DFT results

DFT (PBEsol) gives MgNi2P [Pnma, no. 62] (+1% uniaxial strain along [001]) an electronic density of states near the Fermi level (within about 0.4 eV) of 0.382 states/eV per atom, an E(ε) − E(0) of 0.538 meV per atom and a σ_uniaxial (tensile > 0) of 1.276 GPa.
optB88-vdW predicts that NaLaCu10 [P6/mmm, no. 191] has an electronic density of states near the Fermi level (within about 0.4 eV) of 0.405 states/eV per atom.
PW91 predicts that filled skutterudite LaFe4Sb12 (+2.25% biaxial strain in the (111) plane, other dimensions held) has an electronic density of states near the Fermi level (within about 0.4 eV) of 0.375 states/eV per atom.
LDA+U predicts that La2Ba2CuO6 [I4/mmm, no. 139] (remark: doubtful) has an electronic density of states near the Fermi level (within about 0.4 eV) of 0.097 states/eV per atom.
DFT-LDA gives PdAu4Cu3Sn4 [C2/m, no. 12] (+1.6% uniaxial strain along [010], other dimensions held) an electronic density of states near the Fermi level (within about 0.4 eV) of 0.322 states/eV per atom, an E(ε) − E(0) of 2.921 meV per atom and a σ_uniaxial (tensile > 0) of 3.193 GPa.
DFT (PBE) predicts that MoPtS4 [P-3m1, no. 164] has an electronic density of states near the Fermi level (within about 0.4 eV) of 0.349 states/eV per atom.
r2SCAN meta-GGA predicts that ordered Sn0.25Si0.75 [P3m1, no. 156] (+1.5% shear strain between [11-20] and [0001]) has an electronic density of states near the Fermi level (within about 0.4 eV) of 0.140 states/eV per atom, an E(ε) − E(0) of 0.642 meV per atom and a stress in shear of 0.590 GPa.
GFN1-xTB (tight binding) predicts that Ge2Si5C5 [Cm, no. 8] (at 4.5 GPa) has an electronic density of states near the Fermi level (within about 0.4 eV) of 0.153 states/eV per atom.
DFT (PBE) predicts that ordered Hf0.25Zr0.75Se2 [Cmmm, no. 65] has an electronic density of states near the Fermi level (within about 0.4 eV) of 0.411 states/eV per atom.
vdW-DF-cx gives VPtS2Se2 [P-3m1, no. 164] (+1.6% biaxial strain in the (0001) plane) an electronic density of states near the Fermi level (within about 0.4 eV) of 0.488 states/eV per atom, a spin polarisation of the electronic states near the Fermi level of 73.14 % and a maximum spin magnetic moment on a single atom of 1.359 μ_B.
RPBE+SOC gives ordered CoGe0.5Si0.5 [P21, no. 4] (-1.5% uniaxial strain along [001]) an electronic density of states near the Fermi level (within about 0.4 eV) of 0.438 states/eV per atom.
rev-vdW-DF2 predicts that Ta2NbWCo12 [I4/mmm, no. 139] (+0.8% biaxial strain in the (001) plane) has an electronic density of states near the Fermi level (within about 0.4 eV) of 0.977 states/eV per atom.
DFT (PBEsol) predicts that WNbCrN3 [R32] has an electronic density of states near the Fermi level (within about 0.4 eV) of 0.483 states/eV per atom, a spin polarisation of the electronic states near the Fermi level of 40.40 % and a maximum spin magnetic moment on a single atom of 1.437 μ_B.
PBE+D3(BJ) predicts that WZrTe4 [P21/m, no. 11] has an electronic density of states near the Fermi level (within about 0.4 eV) of 0.393 states/eV per atom.
DFT (PBE) predicts that Gd2CoGa4Al4 [P4/mmm] (+2.4% shear strain between [110] and [001]) has an electronic density of states near the Fermi level (within about 0.4 eV) of 0.420 states/eV per atom, a spin polarisation of the electronic states near the Fermi level of -18.80 %, a maximum spin magnetic moment on a single atom of 6.778 μ_B, an E(ε) − E(0) of 1.861 meV per atom and a stress in shear of 1.364 GPa.
DFT (PBE) predicts that orthorhombic CuSe (+2.25% uniaxial strain along [001], other dimensions held) has an electronic density of states near the Fermi level (within about 0.4 eV) of 0.374 states/eV per atom, an E(ε) − E(0) of 3.026 meV per atom and a σ_uniaxial (tensile > 0) of 2.196 GPa.
DFT (PBE) predicts that IrNi7Si8 [Cm] (at 2 GPa) has an electronic density of states near the Fermi level (within about 0.4 eV) of 0.263 states/eV per atom.
DFT (PBE) predicts that WTiO4 [Pmn21, no. 31] (remark: doubtful: the average over energy may be far from the value at the Fermi level itself, and can even change the other way) has an electronic density of states near the Fermi level (within about 0.4 eV) of 0.422 states/eV per atom.
r²SCAN+rVV10 gives ordered Nb0.5Ta0.5O2 [Pmn21, no. 31] an electronic density of states near the Fermi level (within about 0.4 eV) of 0.414 states/eV per atom.
DFT (PBEsol) gives HfNi6Ge3Si3 [P-6m2] (-1.5% biaxial strain in the (0001) plane) an electronic density of states near the Fermi level (within about 0.4 eV) of 0.570 states/eV per atom, an E(ε) − E(0) of 6.786 meV per atom and an average in-plane stress (tensile positive) of -5.477 GPa.
DFT (PBE) gives Ta2WMo3C6 [Cm, no. 8] an electronic density of states near the Fermi level (within about 0.4 eV) of 0.466 states/eV per atom.
DFT (PBE) predicts that GaAl2As3 [P-3m1, no. 164] has an electronic density of states near the Fermi level (within about 0.4 eV) of 0.430 states/eV per atom.
DFT (PBE) gives Ti2TaNb3N6 [Cm] (+2.4% biaxial strain in the (100) plane, other dimensions held) (remark: doubtful: the average over energy may be far from the value at the Fermi level itself, and can even change the other way) an electronic density of states near the Fermi level (within about 0.4 eV) of 0.458 states/eV per atom.
GFN1-xTB (tight binding) gives ReWMo2S8 [P-6m2] (remark: doubtful: it relaxed to a cell whose proportions differ from the given one's by over 8%) an electronic density of states near the Fermi level (within about 0.4 eV) of 0.212 states/eV per atom, a Voigt–Reuss–Hill shear modulus of 20.91 GPa, a Young's modulus E in the Hill approximation of 55.84 GPa, a single-crystal elastic constant C11 of 144.8 GPa, a single-crystal elastic constant C12 of 62.78 GPa and a single-crystal elastic constant C13 of 12.88 GPa.
DFT (PBE) predicts that Co3NiSi8 [Pmmm, no. 47] (+3% uniaxial strain along [100]) has an electronic density of states near the Fermi level (within about 0.4 eV) of 0.284 states/eV per atom, an E(ε) − E(0) of 6.956 meV per atom and a σ_uniaxial (tensile > 0) of 6.123 GPa.
DFT (PBEsol) gives MnSb [Cmcm, no. 63] an electronic density of states near the Fermi level (within about 0.4 eV) of 0.841 states/eV per atom and a maximum spin magnetic moment on a single atom of 2.567 μ_B. In the lab, MnSb (P63/mmc) shows an ordered moment of 3.3 μB (powder, for Mn, 293 K, form factor extrapolated to H = 0, neutron diffraction).
DFT (PBE) predicts that TaNb3Se8 [P2/m] has an electronic density of states near the Fermi level (within about 0.4 eV) of 0.513 states/eV per atom.
DFT (PBE) predicts that Sn3Sb2Te6 [C2/m] (+1.5% biaxial strain in the (010) plane) has an electronic density of states near the Fermi level (within about 0.4 eV) of 0.350 states/eV per atom.
PBE+D3(BJ) predicts that W2Re2S7Se [P3m1, no. 156] has an electronic density of states near the Fermi level (within about 0.4 eV) of 0.387 states/eV per atom.
DFT (PBE) predicts that Tl2Ba2CuO6 [Cmce, no. 64] (-0.8% biaxial strain in the (001) plane) has an electronic density of states near the Fermi level (within about 0.4 eV) of 0.136 states/eV per atom and an E(ε) − E(0) of 1.102 meV per atom.
BLYP gives NbW2CN2 [P3m1, no. 156] an electronic density of states near the Fermi level (within about 0.4 eV) of 0.515 states/eV per atom.
r2SCAN meta-GGA predicts that TiNbO4 [P21, no. 4] has an electronic density of states near the Fermi level (within about 0.4 eV) of 0.456 states/eV per atom.